First-principles data

Formula & Case & Functional & Remark & Cl 2p3/2 core-level binding energy (CLBE, from the surface's pre-adsorption vacuum level, aligned to one measured peak) [eV] \\
\hline
bare wurtzite ZnO(101̄0) surface & Cl atom (in Cl3Si; bonded to Si; Cl-Si 2.02 Å; one of 2 alike) of the adsorbed product of the step Si2Cl6 → SiCl3* + SiCl3* (SiCl3 = trichlorosilyl), adsorbed at an areal density of 0.75/nm² & r2SCAN ΔSCF on r2SCAN+rVV10 geometries & its lab check passed, but had no case like this; the product may have lower forms & 205.47 \\